When an O atom (bonded to 1 Ga and 2 Zn at 1.85 to 1.95 Å) in amorphous InGaZnO4 of low density (4.75 g/cm³) (defect-free, quenched sample 8) is calculated with LAK on r²SCAN geometries (remark: such values missed their lab check; a learned potential made the glass), the ¹⁷O quadrupolar coupling constant C_Q is 4.40 MHz.
When tricarbonyl(cycloheptatriene)molybdenum adsorbed on methylated amorphous SiO2 with 2.8 × 10¹⁴ Si-CH3/cm² and 1.4 × 10¹⁴ OH/cm² (SiOCH model) (supercell area of 1.45 nm²) is calculated with ωB97M-V//r²SCAN+rVV10 (remark: not checked against measurements; one patch of a glass that a learned potential made; the slab may have a lower form), the molecular adsorption energy, E(surface + molecule) − E(surface) − E(molecule) is -0.85 eV.